HSE predicts that Li/Ga co-substituted wurtzite ZnO with cation-site fractions of 8.33% Li and 8.33% Ga (no applied stress, one SQS realization with cell contents Zn40Li4Ga4O48) (remark: not checked against measurements) has a static permittivity perpendicular to c (at fixed strain) of 8.33 and a static permittivity along c (at fixed strain) of 9.57.
r2SCAN+rVV10 gives an individual silicon atom adsorbed on TiN(111) with a full oxygen adlayer continuing the nitrogen sublattice (remark: this method missed its lab check on barriers; an idealized termination) a hopping diffusion barrier in the easiest direction of 0.270 eV.
HSE06 on r2SCAN+rVV10 geometries gives a Janus Te–W–S monolayer (H-WSTe) placed Te face down on single-layer WSe2 with the AbA CbC stacking pattern (stacking listed bottom to top, anions in uppercase, layers strained to a common in-plane lattice constant) (remark: not checked against measurements) a valence band maximum relative to the vacuum above (at Γ) of -6.173 eV, a share of the valence band maximum on layer 1 from the bottom of 2 %, a share of the valence band maximum on layer 2 from the bottom of 98 %, a conduction band minimum relative to the vacuum above (at K) of -5.019 eV, a share of the conduction band minimum on layer 1 from the bottom of 100 % and a share of the conduction band minimum on layer 2 from the bottom of 0.00 %.
rev-vdW-DF2 gives the reaction Al(CH3CH(CH3)O)(CH3)2* → Al(CH3CH(CH3)O)(CH3)* + CH3* on Al-terminated γ-TiAl(110) (remark: this method puts whole depositions too far uphill) a reaction energy (each species adsorbed separately) of 0.04 eV.
PBEsol on rescaled r2SCAN geometries predicts that an unsupported 0.76-nm-thick nanosheet with (100) faces, made of rhodium in Fm-3m, no. 225 (thickness: 4 atomic layers, top-side adsorbate: ordered Cl at 6.9 atoms/nm², temperature: 300 K, transport direction: [011]) (remark: not checked against measurements) has a ballistic conductance per width (Fermi level shifted by -0.2 eV) of 16.6 G₀/nm, a ballistic conductance per width (Fermi level shifted by -0.1 eV) of 14.7 G₀/nm, a ballistic conductance per width (Fermi level shifted by +0.1 eV) of 12.0 G₀/nm and a ballistic conductance per width (Fermi level shifted by +0.2 eV) of 10.9 G₀/nm.
RPBE//r2SCAN+rVV10 predicts that Si(111) with a full top-site H termination (one H per top Si atom) after adsorbing 2.6 HCl per nm² (periodic surface cell, 1.15 nm² in area) (remark: a rebuilt layer, which a real surface needn't reach; r2SCAN+rVV10 missed its lab check on level shifts) has a shift of the vacuum level from the unmodified surface (against the potential deep in the slab) of 0.38 eV.
LAK on r2SCAN geometries gives an O atom (bonded to 3 In and 1 Zn; 3.26 Å from the defect) at interstitial H (charge +1; as a hydroxyl; nearest metals Ga at 2.4 Å, In at 2.6 Å, In at 2.6 Å, Zn at 2.7 Å and In at 2.8 Å) in amorphous In-Ga-Zn oxide (In:Ga:Zn = 3:1:2) (remark: such values missed their lab check; a learned potential made the glass) a quadrupole coupling C_Q of ¹⁷O of 2.90 MHz.
optB88-vdW//r2SCAN+rVV10 gives RuO4 adsorbed on a full inhibitor layer of trichloro(propyl)silane (bound by Si(nPr)Cl3 → SiC3H7Cl2* + Cl*; 2.0 per nm²), less one molecule per cell, on bare Cu(111) (1.48 nm² cell) (remark: not checked against measurements) a molecular adsorption energy (negative if bound) of -2.74 eV.
r2SCAN ΔSCF gives an O atom (neighbours Zn at 1.99 Å (which has 4 O), In at 2.14 Å (6 O), In at 2.23 Å (6 O), In at 2.35 Å (6 O)) in a-InGaZnO (In:Ga:Zn = 3:1:1) (undefected host, quenched structure no. 2) (remark: not checked against measurements; a learned potential made the glass) a core-level O 1s binding-energy shift (relative to its element's mean in the defect-free film) of -0.45 eV.
B2GP-PLYP-D3(BJ)//ωB97X-D3(BJ) predicts that the gas-phase dissociative ionization e⁻ + Mo(NtBu)Br2 → MoBr2⁺ + NtBu + 2 e⁻ (remark: not checked against measurements) has a thermochemical threshold energy at 0 K of 13.63 eV.
RPBE ΔSCF on r2SCAN+rVV10 geometries gives an N atom (bonded to 2 C and Si, and to Co of the surface) of intact adsorbed SiMe3(NMe2) on bare (0001)-oriented cobalt surface (surface concentration Γ = 1.19 nm⁻²) (remark: not checked against measurements) a core-level N 1s binding-energy shift (relative to N bonded to 2 C and Si in gaseous SiMe3(NMe2), after adding the adsorbate-free surface's work function) of 0.27 eV.
rev-vdW-DF2//r2SCAN+rVV10 gives the reaction SiMe3(NMe2) → SiMe3* + NMe2* (SiMe3(NMe2) = (dimethylamino)trimethylsilane) on pristine Si–Co–Si trilayer-terminated CoSi2(111) (1.10 nm² of surface per supercell) (remark: not checked against measurements) a reaction energy (from the separated reactants to the adsorbed products) of -0.58 eV.
transition-state theory on r2SCAN+rVV10 gives the reaction N-H* + Ru(tmm)(CO)3 → N-Ru(CO)3(tmm·H)* (Ru(tmm)(CO)3 = tricarbonyl(trimethylenemethane)ruthenium) at a full inhibitor layer of trichloro(propyl)silane (bound by Si(nPr)Cl3 + H* → SiC3H7Cl2* + HCl; 2.6 per nm²) on a-Si3N4 with 4.3 NH2/nm² and 4.3 NH/nm² (surface cell area 1.16 nm², p = 10 Pa) (remark: not checked against measurements; a higher saddle may lie on the way; from a constrained structure, not a true saddle; its edge-sharing tetrahedra may be unusually reactive; one patch of a glass that a learned potential made; the product can fall back, so it assumes a further step that takes 1 s; the slab has a lower form; with estimated vibrations) a log10 of the net rate per site in s⁻¹, ignoring competing reactions (150 °C) of -39.3, a log10 of the net rate per site in s⁻¹, ignoring competing reactions (250 °C) of -34.4 and a log10 of the net rate per site in s⁻¹, ignoring competing reactions (350 °C) of -31.0.
LAK on r2SCAN geometries gives an O atom (bonded to 2 In and 2 Zn; 2.66 Å from the defect) at an O vacancy holding two H (charge 0; as two H on metals; the missing O was bonded to 1 In and 3 Zn; nearest metals Zn at 1.9 Å, Zn at 1.9 Å, In at 2.1 Å, Zn at 2.2 Å and In at 3.6 Å) in a-InGaZnO (In:Ga:Zn = 5:1:6) (remark: such values missed their lab check; a learned potential made the glass) a quadrupole coupling C_Q of ¹⁷O of 1.43 MHz.
HSE06 (relaxed in HSE06) gives one added water molecule (whole or as two hydroxyls) in amorphous Ga-Zn oxide (Ga:Zn = 1:5) (mean over sites beside voids) (remark: a learned potential made the glass; not checked against measurements, and a related check on crystals missed) an energy as two hydroxyls less that as the whole molecule of -0.72 eV.
r²SCAN gives an O atom (neighbours Ga at 1.84 Å (which has 4 O), In at 2.12 Å (5 O), In at 2.16 Å (5 O); 3.27 Å from the defect) at an O vacancy holding one H (charge -1; as H on metal; the missing O was bonded to 3 In and 1 Ga; nearest metals Ga at 1.5 Å, Zn at 1.9 Å, Ga at 2.2 Å, Zn at 3.2 Å and Ga at 3.3 Å) in amorphous InGaZnO4 (remark: not checked against measurements; a learned potential made the glass; metals trap two of the electrons, and in HSE06 such forms are almost never as stable as charge +1; without the cell's charged background, about 0.2 eV higher per unit of positive charge; with the core hole its sign may differ) an initial-state O 1s binding-energy shift (relative to its element's mean in the defect-free film) of -0.01 eV and an initial-state O 1s binding-energy shift (relative to the same atom without the defect) of -0.47 eV.
r2SCAN+rVV10//rev-vdW-DF2 gives an adlayer of NiCp on Ni-terminated δ-Ni2Si(100) (axes b < a < c) (1.05 nm² cell) (remark: not checked against measurements) a mean formation energy per adsorbate (1.0 per nm², against Ni(s), CH4(g) and H2(g)) of 4.84 eV, a mean formation energy per adsorbate (1.9 per nm², against Ni(s), CH4(g) and H2(g)) of 4.86 eV and a mean formation energy per adsorbate (3.8 per nm², against Ni(s), CH4(g) and H2(g)) of 5.56 eV.
r2SCAN+rVV10 gives the band of the O-H stretch of weakly hydrogen-bonded OH bonded to Si (the higher in wavenumber of 2 such; one mode per cell) at the reacting site before the step O-HfCl3* + NH3 → O-HfCl2(NH2)* + HCl (earlier: HfCl4 binds at O-H and loses Cl as HCl) on α-cristobalite SiO2(101) with 4.9 single silanols per nm² (1.6 nm² cell) (remark: such values missed their lab check in r2SCAN+rVV10) a harmonic wavenumber of 3783 cm-1 and a harmonic wavenumber with D in place of H of 2756 cm-1.
binary-encounter-Bethe (BEB) theory on Hartree-Fock orbitals with an ωB97M-V threshold gives gaseous BH(NEtMe) (name: (ethylmethylamido)hydridoboron) (remark: not checked against measurements) a peak total electron-impact ionization cross section of 12.4 Å² and an electron energy at the peak of the ionization cross section of 74 eV.
transition-state theory with Eckart tunneling on ωB97M-V//ωB97X-D3(BJ) gives the homogeneous gas-phase silylation step IrH(CO)4 + Si2H6 → Ir(SiH3)(CO)4 + SiH4 (remark: not checked against measurements) a log10 of the rate constant in cm³ molecule⁻¹ s⁻¹ (100 °C, high-pressure limit) of -47.4, a log10 of the rate constant in cm³ molecule⁻¹ s⁻¹ (200 °C, high-pressure limit) of -40.3, a log10 of the rate constant in cm³ molecule⁻¹ s⁻¹ (300 °C, high-pressure limit) of -35.6 and a log10 of the rate constant in cm³ molecule⁻¹ s⁻¹ (400 °C, high-pressure limit) of -32.3.
r2SCAN+rVV10 gives non-polar orthorhombic HfO2 (space group Pbcn) doped with 9.38 cat.% Ce (no applied stress, one SQS realization with cell contents Hf29Ce3O64) a mean Bader charge of Ce of 2.44 e, a mean Bader charge of Hf of 2.74 e and a mean Bader charge of O of -1.35 e.
r2SCAN+rVV10 gives HfO2 (polar orthorhombic, Pca2_1) co-doped with Y on 12.5% and Si on 6.25% of cation sites, with charge-compensating vacancies on 3.12% of the O sublattice (σ = 0, Hf26Y4Si2O62 SQS (one configuration), monodomain, direction 1 = longest axis, direction 3 = +P defined from the fluorite structure) (remark: not checked against measurements; the polar phase is strongly distorted) an elastic constant C11 of 251 GPa, an elastic constant C22 of 353 GPa, an elastic constant C33 of 339 GPa, an elastic constant C23 of 105 GPa, an elastic constant C13 of 74 GPa and an elastic constant C12 of 91 GPa.
PBEsol + Boltzmann transport with a constant mean free path gives La3Ga in Pm-3m (r2SCAN structure) (remark: the same calculation in r2SCAN missed its lab check; the lattice has imaginary phonons at 295 K in one or more functionals) an apparent carrier density from the size of the mean Hall coefficient at 295 K of 5.33 ×10²² cm⁻³ and a Hall mobility at 295 K per nm of mean free path of 1.05 cm²/(V s).
r2SCAN+rVV10//rev-vdW-DF2 predicts that the reaction CH3* → CH2* + H* on Mo(110) precovered with 5.3 CH3 per nm² (1.12 nm² cell) (remark: the same calculation in rev-vdW-DF2 missed its lab check on clean surfaces' barriers) has an activation barrier from the adsorbed reactant of 0.54 eV and an energy of the transition state less that on the clean surface, both relative to the gas of 0.69 eV.